Computed values

NaHFCl in No. 160, (11-20) surface, 10.2 Å film | PW91 (remark: doubtful: it includes the strain energy of another functional's geometry) | surface energy σ 0.12 J/m²
Pd3PtS4 in Fmmm | PET-OMat-S (machine-learned potential) | isotropic aggregate VS 1.853 km s⁻¹ | θD from elastic constants 232.7 K